Computed values

| Crystal | Case | Functional | Remark | Result |
|---|---|---|---|---|
| gaseous TaCl5(AsH3) | name: (arsine)pentachlorotantalum | PBE0-D3(BJ)//ωB97X-D3(BJ) | not checked against measurements | ionization energy without geometry relaxation 10.13 eV; vertical electron affinity 2.06 eV; adiabatic electron affinity (AEA) 2.35 eV; vertical electron detachment energy of the anion 2.68 eV |
| gaseous AlEtCl | name: chloro(ethyl)aluminium | ωB97M-V//ωB97X-D3(BJ) | not checked against measurements | ionization energy without geometry relaxation 7.52 eV; vertical electron affinity 1.16 eV; adiabatic electron affinity (AEA) 1.61 eV; vertical electron detachment energy of the anion 1.90 eV |
| gaseous As(O)H2 | name: dihydridooxoarsenic | r2SCAN-D4//ωB97X-D3(BJ) | not checked against measurements | ionization energy without geometry relaxation 10.18 eV; AIE 9.28 eV; vertical electron affinity 1.83 eV; adiabatic electron affinity (AEA) 2.09 eV; vertical electron detachment energy of the anion 2.18 eV |
| gaseous TiCl4(AsH3) | name: (arsine)tetrachlorotitanium | ωB97M-V//ωB97X-D3(BJ) | not checked against measurements | ionization energy without geometry relaxation 10.08 eV; AIE 9.28 eV; vertical electron affinity 2.57 eV |
| gaseous Ti(OiPr)3 | name: triisopropoxotitanium | PBE0-D3(BJ)//ωB97X-D3(BJ) | not checked against measurements | ionization energy without geometry relaxation 6.62 eV; AIE 6.29 eV; adiabatic electron affinity (AEA) -0.04 eV; vertical electron detachment energy of the anion 0.08 eV |
| gaseous Rh(SiH3)(CO)2 | name: dicarbonyl(silyl)rhodium | B2GP-PLYP-D3(BJ)//ωB97X-D3(BJ) | not checked against measurements | ionization energy without geometry relaxation 8.35 eV; AIE 8.10 eV; vertical electron affinity 1.29 eV; adiabatic electron affinity (AEA) 1.60 eV; vertical electron detachment energy of the anion 1.82 eV |
| gaseous GeF2Br2 | name: dibromodifluorogermane | r2SCAN-D4//ωB97X-D3(BJ) | this method's mean absolute error is over its lab check's limit | ionization energy without geometry relaxation 11.10 eV |
| gaseous C2F5Br | name: bromopentafluoroethane | B2GP-PLYP-D3(BJ)//ωB97X-D3(BJ) | - | ionization energy without geometry relaxation 11.74 eV; AIE 11.27 eV |
| gaseous GeMeCl | name: chloro(methyl)germanium | CCSD(T)//ωB97X-D3(BJ) | not checked against measurements | ionization energy without geometry relaxation 9.22 eV; AIE 8.86 eV; vertical electron affinity 0.84 eV; adiabatic electron affinity (AEA) 1.01 eV; vertical electron detachment energy of the anion 1.17 eV |
| gaseous ZrF2(OH) | name: difluoro(hydroxo)zirconium | PBE0-D3(BJ)//ωB97X-D3(BJ) | not checked against measurements | ionization energy without geometry relaxation 7.63 eV; AIE 7.33 eV; vertical electron affinity 0.57 eV; adiabatic electron affinity (AEA) 0.65 eV; vertical electron detachment energy of the anion 0.94 eV |
| gaseous In(OH2) | name: aquaindium | B2GP-PLYP-D3(BJ)//ωB97X-D3(BJ) | not checked against measurements | ionization energy without geometry relaxation 5.01 eV; AIE 4.98 eV; adiabatic electron affinity (anion is a weakly bound complex of fragments) 0.44 eV; VDE of the anion (dissociated into weakly bound fragments) 0.56 eV |
| gaseous Rh(O)H2 | name: dihydridooxorhodium | CCSD(T)//ωB97X-D3(BJ) | not checked against measurements | ionization energy without geometry relaxation 9.39 eV; adiabatic ionisation energy to the rearranged cation 8.67 eV; vertical electron affinity 2.02 eV; adiabatic electron affinity (AEA) 2.20 eV; vertical electron detachment energy of the anion 2.25 eV |